First-principles data

formula	symmetry	case	functional	result
Ag2MgO2 (silver magnesium oxide)	P41212, No. 92	-	r²SCAN+rVV10	crystallographic density Dx 6.43 g/cm³; decomposition energy (negative if stable) 57 meV/atom; E_coh 4.02 eV atom⁻¹
Sc2Te (scandium telluride)	P63/mmc, No. 194	-	r²SCAN+rVV10	crystallographic density Dx 4.65 g/cm³; decomposition energy (negative if stable) 240 meV/atom; E_coh 4.35 eV atom⁻¹; DOS at EF 0.55 per eV per atom
Ti5B8N	R-3m, No. 166	-	r2SCAN	crystallographic density Dx 4.65 g/cm³; decomposition energy (negative if stable) 31 meV/atom; E_coh 6.75 eV atom⁻¹; DOS at EF 0.29 per eV per atom
V-Mn-Ir compound V4MnIr	P3m1, No. 156	-	r2SCAN	crystallographic density Dx 9.48 g/cm³; E_coh 5.19 eV atom⁻¹; DOS at EF 0.533 per eV per atom
Cs2InGaO4 (cesium indium gallium oxide)	I-4, No. 82	-	r2SCAN	crystallographic density Dx 5.49 g/cm³; decomposition energy (negative if stable) 9 meV/atom; E_coh 4.05 eV atom⁻¹
ZnAlN	Cmc21	-	r2SCAN	crystallographic density Dx 4.85 g/cm³; decomposition energy (negative if stable) 50 meV/atom; E_coh 4.32 eV atom⁻¹; DOS at EF 0.11 per eV per atom
Zr2SnO6 (zirconium tin oxide)	P21/c, No. 14	-	r²SCAN+rVV10	crystallographic density Dx 6.12 g/cm³; decomposition energy (negative if stable) 49 meV/atom; E_coh 6.75 eV atom⁻¹
Ti2NiGe2 (titanium nickel germanide)	Immm, No. 71	-	r2SCAN	crystallographic density Dx 6.72 g/cm³; decomposition energy (negative if stable) 151 meV/atom; E_coh 4.92 eV atom⁻¹; DOS at EF 0.93 per eV per atom
Mo5O14Cl2	P21, No. 4	-	r²SCAN+rVV10	crystallographic density Dx 4.11 g/cm³; decomposition energy (negative if stable) 8 meV/atom; E_coh 5.44 eV atom⁻¹
Cu3GaO6	P-3m1	-	r2SCAN	crystallographic density Dx 5.81 g/cm³; E_coh 4.01 eV atom⁻¹
BiTi2O5 (bismuth titanium oxide)	P21/m, No. 11	-	r²SCAN+U+rVV10	crystallographic density Dx 6.02 g/cm³; decomposition energy (negative if stable) 61 meV/atom; DOS at EF 0.06 per eV per atom
Ru2VO6	P21/c	-	r²SCAN+U	crystallographic density Dx 6.24 g/cm³
Co5SiP2	P-4m2, No. 115	-	r²SCAN+rVV10	crystallographic density Dx 7.35 g/cm³; decomposition energy (negative if stable) 47 meV/atom; E_coh 5.03 eV atom⁻¹; DOS at EF 0.40 per eV per atom
Mg5SiSb2	I-4m2, No. 119	-	r2SCAN	crystallographic density Dx 3.11 g/cm³; E_coh 2.67 eV atom⁻¹
Nb-Mn-Be-Al compound Nb8Mn12Be3Al	P2/m, No. 10	-	r2SCAN	crystallographic density Dx 7.23 g/cm³; decomposition energy (negative if stable) 18 meV/atom; E_coh 4.49 eV atom⁻¹; DOS at EF 0.69 per eV per atom
MnThN3 (manganese thorium nitride)	Pm-3m, No. 221	-	r2SCAN	crystallographic density Dx 9.83 g/cm³; decomposition energy (negative if stable) 249 meV/atom; E_coh 5.63 eV atom⁻¹; DOS at EF 0.69 per eV per atom
Ni6FeO7 (nickel iron oxide)	C2, No. 5	-	r²SCAN+U	crystallographic density Dx 6.61 g/cm³; decomposition energy (negative if stable) 34 meV/atom
YScSe3 (yttrium scandium selenide)	Pnma, No. 62	-	r2SCAN	crystallographic density Dx 5.07 g/cm³; decomposition energy (negative if stable) 23 meV/atom; E_coh 5.21 eV atom⁻¹
LiMo2AsS3	Pm, No. 6	-	r²SCAN+rVV10	crystallographic density Dx 4.66 g/cm³; E_coh 4.58 eV atom⁻¹
LiLaHf2N4 (lithium lanthanum hafnium nitride)	Immm, No. 71	ISPIN = 1	r2SCAN	crystallographic density Dx 9.24 g/cm³; E_coh 6.26 eV atom⁻¹; DOS at EF 0.104 per eV per atom
Sn2SiO6	P21	-	r²SCAN+rVV10	crystallographic density Dx 5.72 g/cm³; decomposition energy (negative if stable) 73 meV/atom; E_coh 5.45 eV atom⁻¹
TlAsO3	R-3, No. 148	-	r2SCAN	crystallographic density Dx 6.46 g/cm³; decomposition energy (negative if stable) -31 meV/atom; E_coh 3.95 eV atom⁻¹
GeSiS	P-1	-	r²SCAN+rVV10	crystallographic density Dx 3.29 g/cm³; decomposition energy (negative if stable) 31 meV/atom
La2GaSi (lanthanum gallium silicide)	P21/m, No. 11	-	r2SCAN	crystallographic density Dx 5.78 g/cm³; decomposition energy (negative if stable) -16 meV/atom; E_coh 4.63 eV atom⁻¹; DOS at EF 0.46 per eV per atom
Cu3TaO4 (copper tantalum oxide)	C2/c, No. 15	-	r2SCAN	crystallographic density Dx 6.95 g/cm³; decomposition energy (negative if stable) 35 meV/atom; E_coh 5.48 eV atom⁻¹
K2Na3B3 (potassium sodium boride)	P-3m1, No. 164	-	r2SCAN	crystallographic density Dx 1.05 g/cm³; decomposition energy (negative if stable) 297 meV/atom; E_coh 2.70 eV atom⁻¹; DOS at EF 0.36 per eV per atom
GaMoTe2 (gallium molybdenum telluride)	C2/m, No. 12	-	r²SCAN+rVV10	crystallographic density Dx 5.45 g/cm³; decomposition energy (negative if stable) 68 meV/atom; E_coh 3.79 eV atom⁻¹; DOS at EF 0.29 per eV per atom
AgGaSiO5	P2	-	r2SCAN	crystallographic density Dx 3.64 g/cm³; decomposition energy (negative if stable) 82 meV/atom; E_coh 4.84 eV atom⁻¹
ZrSbAs	Cmcm	-	r²SCAN+rVV10	crystallographic density Dx 7.64 g/cm³; decomposition energy (negative if stable) 316 meV/atom; E_coh 4.53 eV atom⁻¹; DOS at EF 0.37 per eV per atom
LiV2Mo4N8 (lithium vanadium molybdenum nitride)	Cmcm, No. 63	-	PBEsol	crystallographic density Dx 7.10 g/cm³; decomposition energy (negative if stable) 42 meV/atom; DOS at EF 0.43 per eV per atom
ZrMo2O6	P21/c	-	r2SCAN	crystallographic density Dx 6.04 g/cm³; E_coh 6.39 eV atom⁻¹; DOS at EF 0.139 per eV per atom
CsKCoH3	Pnnm	-	r2SCAN	crystallographic density Dx 2.70 g/cm³; E_coh 2.23 eV atom⁻¹; DOS at EF 0.21 per eV per atom